Relaxed structures from a DFT study of chd adsorbed on Ru(0001) precovered with 11.8 F per nm²

They can include metastable forms and reference structures, such as a clean host or a free molecule. Learned potentials proposed many of the starting structures, and made any amorphous part.

A slab (C6F12H8Ru64), relaxed in rev-vdW-DF2 with the first 32 atoms held:
90
Lattice="10.8425 0 0 -5.4212 9.3898 0 0 0 25" pbc="T T F"
Ru 0 1.565 6
Ru 2.711 1.565 6
Ru 5.421 1.565 6
Ru 8.132 1.565 6
Ru -1.355 3.912 6
Ru 1.355 3.912 6
Ru 4.066 3.912 6
Ru 6.777 3.912 6
Ru -2.711 6.26 6
Ru 0 6.26 6
Ru 2.711 6.26 6
Ru 5.421 6.26 6
Ru -4.066 8.607 6
Ru -1.355 8.607 6
Ru 1.355 8.607 6
Ru 4.066 8.607 6
Ru 1.355 0.783 8.138
Ru 4.066 0.783 8.138
Ru 6.777 0.783 8.138
Ru 9.487 0.783 8.138
Ru 0 3.13 8.138
Ru 2.711 3.13 8.138
Ru 5.421 3.13 8.138
Ru 8.132 3.13 8.138
Ru -1.355 5.477 8.138
Ru 1.355 5.477 8.138
Ru 4.066 5.477 8.138
Ru 6.777 5.477 8.138
Ru -2.711 7.825 8.138
Ru 0 7.825 8.138
Ru 2.711 7.825 8.138
Ru 5.421 7.825 8.138
Ru 0.008 1.566 10.272
Ru 2.71 1.565 10.276
Ru 5.428 1.568 10.276
Ru 8.131 1.565 10.274
Ru -1.351 3.91 10.289
Ru 1.358 3.905 10.273
Ru 4.07 3.909 10.291
Ru 6.777 3.905 10.274
Ru -2.704 6.263 10.274
Ru -0.001 6.261 10.274
Ru 2.718 6.263 10.276
Ru 5.42 6.26 10.276
Ru -4.062 8.605 10.291
Ru -1.355 8.6 10.276
Ru 1.359 8.605 10.29
Ru 4.066 8.598 10.275
Ru 1.354 0.787 12.319
Ru 4.07 0.78 12.328
Ru 6.778 0.786 12.319
Ru 9.489 0.78 12.321
Ru 0.033 3.11 12.337
Ru 2.704 3.128 12.321
Ru 5.452 3.114 12.347
Ru 8.123 3.125 12.315
Ru -1.357 5.484 12.314
Ru 1.358 5.475 12.323
Ru 4.065 5.483 12.321
Ru 6.778 5.475 12.323
Ru -2.682 7.806 12.347
Ru -0.004 7.823 12.32
Ru 2.737 7.809 12.348
Ru 5.415 7.821 12.321
F -1.277 3.89 13.909
F 4.1 3.883 13.913
F 4.054 7.048 13.943
F -4.025 8.584 13.913
F 1.391 8.578 13.918
F 1.333 2.361 13.96
F 6.784 2.364 13.953
F -1.368 7.05 13.954
F 4.072 0.778 14.243
F 9.48 0.769 14.248
F 1.363 5.47 14.249
F 6.751 5.474 14.246
H -0.435 2.173 15.705
H 1.006 3.968 16.236
H -2.664 6.02 16.246
H -0.211 6.098 16.345
C -2.099 5.114 16.47
C -0.732 5.154 16.519
C -0.654 2.622 16.699
H 6.945 3.894 16.659
C 8.036 3.885 16.669
C 8.713 2.702 16.784
C 0.084 3.959 16.841
H 8.156 1.764 16.85
H -0.267 1.868 17.404
H 0.443 4.088 17.886

A slab (C6F12H8Ru64), relaxed in rev-vdW-DF2 with the first 32 atoms held:
90
Lattice="10.8425 0 0 -5.4212 9.3898 0 0 0 25" pbc="T T F"
Ru 0 1.565 6
Ru 2.711 1.565 6
Ru 5.421 1.565 6
Ru 8.132 1.565 6
Ru -1.355 3.912 6
Ru 1.355 3.912 6
Ru 4.066 3.912 6
Ru 6.777 3.912 6
Ru -2.711 6.26 6
Ru 0 6.26 6
Ru 2.711 6.26 6
Ru 5.421 6.26 6
Ru -4.066 8.607 6
Ru -1.355 8.607 6
Ru 1.355 8.607 6
Ru 4.066 8.607 6
Ru 1.355 0.783 8.138
Ru 4.066 0.783 8.138
Ru 6.777 0.783 8.138
Ru 9.487 0.783 8.138
Ru 0 3.13 8.138
Ru 2.711 3.13 8.138
Ru 5.421 3.13 8.138
Ru 8.132 3.13 8.138
Ru -1.355 5.477 8.138
Ru 1.355 5.477 8.138
Ru 4.066 5.477 8.138
Ru 6.777 5.477 8.138
Ru -2.711 7.825 8.138
Ru 0 7.825 8.138
Ru 2.711 7.825 8.138
Ru 5.421 7.825 8.138
Ru 0.007 1.569 10.277
Ru 2.71 1.565 10.274
Ru 5.428 1.567 10.273
Ru 8.131 1.566 10.276
Ru -1.351 3.911 10.291
Ru 1.355 3.906 10.275
Ru 4.07 3.911 10.289
Ru 6.778 3.905 10.273
Ru -2.703 6.263 10.276
Ru -0.002 6.261 10.278
Ru 2.716 6.264 10.273
Ru 5.421 6.262 10.273
Ru -4.063 8.606 10.289
Ru -1.354 8.6 10.276
Ru 1.358 8.606 10.29
Ru 4.066 8.601 10.275
Ru 1.357 0.788 12.32
Ru 4.067 0.781 12.323
Ru 6.775 0.789 12.321
Ru 9.491 0.781 12.327
Ru 0.028 3.116 12.346
Ru 2.704 3.126 12.314
Ru 5.447 3.115 12.334
Ru 8.125 3.128 12.322
Ru -1.356 5.484 12.324
Ru 1.362 5.475 12.327
Ru 4.064 5.487 12.312
Ru 6.777 5.477 12.323
Ru -2.686 7.81 12.346
Ru -0.005 7.822 12.323
Ru 2.736 7.809 12.341
Ru 5.417 7.824 12.317
F 6.778 2.354 13.949
F -1.326 3.893 13.914
F 4.101 3.913 13.923
F -1.368 7.048 13.943
F -4.034 8.583 13.916
F 1.386 8.596 13.914
F 1.361 2.364 13.953
F 4.047 7.055 13.954
F 4.056 0.761 14.248
F 9.488 0.782 14.243
F 6.775 5.491 14.249
F 1.384 5.467 14.252
H 4.603 5.896 15.719
H 5.346 1.602 16.205
H 3.019 2.363 16.166
H 2.566 4.785 16.247
C 3.812 3.063 16.441
C 5.113 2.634 16.47
C 4.588 5.45 16.738
C 6.174 3.531 16.808
C 3.435 4.445 16.833
H 7.192 3.146 16.885
C 5.935 4.87 16.943
H 6.769 5.555 17.112
H 4.426 6.316 17.399
H 3.068 4.391 17.882

A slab (C6F12H8Ru64), relaxed in rev-vdW-DF2 with the first 32 atoms held:
90
Lattice="10.8425 0 0 -5.4212 9.3898 0 0 0 25" pbc="T T F"
Ru 0 1.565 6
Ru 2.711 1.565 6
Ru 5.421 1.565 6
Ru 8.132 1.565 6
Ru -1.355 3.912 6
Ru 1.355 3.912 6
Ru 4.066 3.912 6
Ru 6.777 3.912 6
Ru -2.711 6.26 6
Ru 0 6.26 6
Ru 2.711 6.26 6
Ru 5.421 6.26 6
Ru -4.066 8.607 6
Ru -1.355 8.607 6
Ru 1.355 8.607 6
Ru 4.066 8.607 6
Ru 1.355 0.783 8.138
Ru 4.066 0.783 8.138
Ru 6.777 0.783 8.138
Ru 9.487 0.783 8.138
Ru 0 3.13 8.138
Ru 2.711 3.13 8.138
Ru 5.421 3.13 8.138
Ru 8.132 3.13 8.138
Ru -1.355 5.477 8.138
Ru 1.355 5.477 8.138
Ru 4.066 5.477 8.138
Ru 6.777 5.477 8.138
Ru -2.711 7.825 8.138
Ru 0 7.825 8.138
Ru 2.711 7.825 8.138
Ru 5.421 7.825 8.138
Ru 0.007 1.566 10.275
Ru 2.711 1.564 10.277
Ru 5.429 1.568 10.278
Ru 8.132 1.564 10.277
Ru -1.352 3.91 10.286
Ru 1.358 3.903 10.271
Ru 4.071 3.91 10.288
Ru 6.777 3.905 10.278
Ru -2.705 6.263 10.275
Ru -0.002 6.261 10.272
Ru 2.72 6.264 10.274
Ru 5.422 6.26 10.278
Ru -4.064 8.605 10.288
Ru -1.355 8.6 10.275
Ru 1.359 8.605 10.288
Ru 4.067 8.599 10.277
Ru 1.356 0.785 12.32
Ru 4.071 0.777 12.329
Ru 6.779 0.785 12.321
Ru 9.492 0.782 12.329
Ru 0.021 3.117 12.332
Ru 2.709 3.127 12.317
Ru 5.443 3.117 12.348
Ru 8.13 3.126 12.32
Ru -1.353 5.476 12.314
Ru 1.363 5.471 12.312
Ru 4.068 5.479 12.321
Ru 6.784 5.474 12.33
Ru -2.688 7.812 12.342
Ru 0 7.82 12.317
Ru 2.733 7.811 12.346
Ru 5.418 7.822 12.324
F 6.772 2.355 13.942
F -1.314 3.899 13.931
F 4.091 3.894 13.924
F 4.046 7.045 13.946
F -1.382 7.06 13.94
F -4.031 8.584 13.916
F 1.38 8.56 13.929
F 1.34 2.359 13.952
F 4.079 0.758 14.247
F 9.495 0.8 14.248
F 1.41 5.439 14.237
F 6.81 5.473 14.251
H 0.835 3.483 15.801
H -0.504 7.717 16.332
H -2.245 5.93 16.45
C -1.196 5.664 16.59
C -0.201 6.694 16.56
H -1.603 3.572 16.653
C -0.836 4.348 16.704
H 2.558 4.837 16.672
H 1.864 7.197 16.717
C 0.579 3.918 16.792
C 1.117 6.401 16.773
C 1.576 5.035 17.133
H 0.679 3.064 17.483
H 1.776 5.041 18.227

A slab (C6F12H8Ru64), relaxed in rev-vdW-DF2 with the first 32 atoms held:
90
Lattice="10.8425 0 0 -5.4212 9.3898 0 0 0 25" pbc="T T F"
Ru 0 1.565 6
Ru 2.711 1.565 6
Ru 5.421 1.565 6
Ru 8.132 1.565 6
Ru -1.355 3.912 6
Ru 1.355 3.912 6
Ru 4.066 3.912 6
Ru 6.777 3.912 6
Ru -2.711 6.26 6
Ru 0 6.26 6
Ru 2.711 6.26 6
Ru 5.421 6.26 6
Ru -4.066 8.607 6
Ru -1.355 8.607 6
Ru 1.355 8.607 6
Ru 4.066 8.607 6
Ru 1.355 0.783 8.138
Ru 4.066 0.783 8.138
Ru 6.777 0.783 8.138
Ru 9.487 0.783 8.138
Ru 0 3.13 8.138
Ru 2.711 3.13 8.138
Ru 5.421 3.13 8.138
Ru 8.132 3.13 8.138
Ru -1.355 5.477 8.138
Ru 1.355 5.477 8.138
Ru 4.066 5.477 8.138
Ru 6.777 5.477 8.138
Ru -2.711 7.825 8.138
Ru 0 7.825 8.138
Ru 2.711 7.825 8.138
Ru 5.421 7.825 8.138
Ru 0.026 1.575 10.243
Ru 8.153 1.577 10.243
Ru 2.726 1.569 10.3
Ru 5.429 1.584 10.282
Ru -1.333 3.929 10.281
Ru 1.368 3.912 10.269
Ru 4.095 3.922 10.278
Ru 6.788 3.929 10.262
Ru -2.699 6.261 10.258
Ru 0.015 6.265 10.311
Ru 2.717 6.274 10.27
Ru 5.444 6.266 10.254
Ru -4.043 8.616 10.279
Ru -1.345 8.606 10.271
Ru 1.37 8.618 10.26
Ru 4.08 8.613 10.267
Ru 6.856 0.785 12.27
Ru 9.518 0.802 12.286
Ru 8.141 3.136 12.292
Ru 4.089 5.565 12.281
Ru 5.456 7.836 12.305
Ru 4.187 0.732 12.364
Ru 1.322 0.841 12.385
Ru 0.056 3.074 12.36
Ru 5.524 3.132 12.406
Ru 2.752 3.239 12.351
Ru 1.451 5.414 12.363
Ru -1.418 5.524 12.369
Ru 6.778 5.451 12.397
Ru -2.675 7.756 12.369
Ru 0.015 7.915 12.358
Ru 2.764 7.885 12.407
F 3.36 1.893 13.864
F -0.568 4.326 13.923
F 0.718 6.646 13.862
F -3.231 9.063 13.889
F 0.849 2.09 14.007
F 2.291 4.364 14.039
F 3.295 6.715 14.002
F -1.772 6.823 14.02
F 1.992 9.103 13.98
F -0.522 9.168 14.041
H 8.514 2.836 14.119
F 9.575 0.852 14.198
F 5.483 7.902 14.216
C 5.625 5.04 14.466
C 6.279 2.649 14.571
C 5.274 3.638 14.565
H 4.838 5.787 14.596
C 6.95 5.446 14.701
H 5.98 1.627 14.82
H 4.254 3.39 14.85
C 7.698 3.043 14.901
H -3.745 6.504 14.921
C 7.835 4.468 15.419
H -1.962 4.786 15.439
H 8.1 2.301 15.615
H 7.487 4.479 16.473
